First-principles data

AgBGeO4 (I-4, #82) by MS-PBEl → effective mass of electrons 0.39 m_0